DFT results

Cs₂BiF₆ (111) [Fm-3m, #225], 10.7 Å slab by DFT-PBEsol => density of states within about 0.2 eV of the Fermi level 0.544 states/eV per atom
Nb₃Cr (110) [Fm-3m, #225], 4.5 Å slab by SOGGA => density of states within about 0.2 eV of the Fermi level 1.506 states/eV per atom
face-centered cubic Pt (311), 5.9 Å slab by HSE12s => density of states within about 0.2 eV of the Fermi level 0.653 states/eV per atom
BaIrRh2In4 [R-3m], (10-10) surface, 3.9 Å film by DFT-r2SCAN (remark: doubtful) => density of states within about 0.2 eV of the Fermi level 0.545 states/eV per atom
NbNi2 [Cmcm] by optB86b-vdW => density of states within about 0.2 eV of the Fermi level 0.745 states/eV per atom
Pt₄Pd₄Bi (100) [I4/mmm, #139], 8.5 Å slab by DFT-PBEsol (remark: doubtful: the average over energy may be far from the value at the Fermi level itself, and can even change the other way) => density of states within about 0.2 eV of the Fermi level 1.171 states/eV per atom
CrB-type YGe [Cmcm] by DFT-PBEsol => density of states within about 0.2 eV of the Fermi level 0.488 states/eV per atom, mean Fermi velocity 4.775 10⁵ m/s
CaZn [Pm-3m] by DFT-r2SCAN => density of states within about 0.2 eV of the Fermi level 0.621 states/eV per atom, mean Fermi velocity 6.993 10⁵ m/s
Mn₅Rh (10-10) [P-62m, #189], 11.3 Å slab by DFT-PBEsol (remark: doubtful: the cells may be in different spin or electronic states, so their differences needn't come from the stated change) => density of states within about 0.2 eV of the Fermi level 1.344 states/eV per atom
Ti₅Mo (110) [P-1, #2], 7.9 Å slab by DFT-HSE06 => density of states within about 0.2 eV of the Fermi level 0.851 states/eV per atom
Rb₂RuCl₅Br (100) [I4mm, #107], 14.1 Å slab by DFT-PBEsol => density of states within about 0.2 eV of the Fermi level 0.680 states/eV per atom, spin polarisation near the Fermi level -99.97 %, largest spin moment on one atom 1.344 μB
YCrO₄ (110) [I4₁/amd, #141], 10.0 Å slab by GAM => density of states within about 0.2 eV of the Fermi level 0.601 states/eV per atom, spin polarisation near the Fermi level 99.99 %, largest spin moment on one atom 1.488 μB
In₈Al, (100) thin film, ≈10 Å thick, In → Pb substitution at the outermost In sites by WC (remark: doubtful) => density of states within about 0.2 eV of the Fermi level 0.500 states/eV per atom
Zr₃Ti₂N₅ (001) [I4/mmm, #139], 11.1 Å slab by r²SCAN+D3(BJ)-ATM (remark: doubtful) => density of states within about 0.2 eV of the Fermi level 0.442 states/eV per atom
Ag4CuAl3 [P2/m] by DFT-HSE06 => density of states within about 0.2 eV of the Fermi level 0.230 states/eV per atom
TiCoNiZn [I-4m2] by DFT-r2SCAN => density of states within about 0.2 eV of the Fermi level 0.441 states/eV per atom, mean Fermi velocity 4.060 10⁵ m/s
Y₂NiP [Amm2, #38] by DFT-PBEsol => density of states within about 0.2 eV of the Fermi level 0.865 states/eV per atom, mean Fermi velocity 2.227 10⁵ m/s, shear modulus (Hill average) 55.80 GPa, Young's modulus (Hill average) 140.1 GPa, Poisson's ratio (Hill average) 0.255, longitudinal speed of sound in a polycrystal 5.470 km/s
Ti5Ru4Al [P4/mmm], (110) surface, 8.7 Å film by MGGAC => density of states within about 0.2 eV of the Fermi level 0.662 states/eV per atom
V2WMo2 [R-3m], (0001) surface, 4.4 Å film by MS-B86bl => density of states within about 0.2 eV of the Fermi level 1.063 states/eV per atom
AuAg2Sn [I-4m2], (100) surface, 4.3 Å film by DFT-PBEsol (remark: doubtful) => density of states within about 0.2 eV of the Fermi level 0.373 states/eV per atom
MgPtIn, (110) film, about 11 Å thick by HISS+SOC => density of states within about 0.2 eV of the Fermi level 0.408 states/eV per atom
RhPt₃In (001) [Cmcm, #63], 5.9 Å slab by DFT-r2SCAN (remark: doubtful) => density of states within about 0.2 eV of the Fermi level 1.123 states/eV per atom
Sr₂BiF₂ (101) [I4/mmm, #139], 15.5 Å slab by DFT-r2SCAN => density of states within about 0.2 eV of the Fermi level 0.086 states/eV per atom
BaPdZnAl (11-20) [R3m, #160], 6.5 Å slab by DFT-r2SCAN => density of states within about 0.2 eV of the Fermi level 0.430 states/eV per atom
TiTa₂NbMo₄ (11-20) [R-3m, #166], 11.3 Å slab by r²SCAN+SOC => density of states within about 0.2 eV of the Fermi level 0.882 states/eV per atom
MgRu₂Al₃, (110) thin film, ca. 9 Å thick, in the ordered crystal's own setting, outermost Al sites occupied by In by DFT-HSE06 (remark: doubtful) => density of states within about 0.2 eV of the Fermi level 0.321 states/eV per atom
MgRuCoGe [F-43m, #216] by PBEsol+SOC => density of states within about 0.2 eV of the Fermi level 0.624 states/eV per atom
Sr₂ZnGa₂ (010) [C2/m, #12], 4.7 Å slab by DFT-HSE06 => density of states within about 0.2 eV of the Fermi level 0.489 states/eV per atom
TiPd₂In [P6₃/mmc, #194] by DFT-r2SCAN => density of states within about 0.2 eV of the Fermi level 0.366 states/eV per atom
MgMnAu₂ (110) [Fm-3m, #225], 4.5 Å slab by DFT-HSE06 => density of states within about 0.2 eV of the Fermi level 0.392 states/eV per atom, spin polarisation near the Fermi level -10.78 %
Mg₄Au₃As [R-3m, #166] by MS-B86bl => density of states within about 0.2 eV of the Fermi level 0.287 states/eV per atom
LaTi₂Ga₄ (100) [I4/mmm, #139], 10.3 Å slab by DFT-HSE06 => density of states within about 0.2 eV of the Fermi level 0.757 states/eV per atom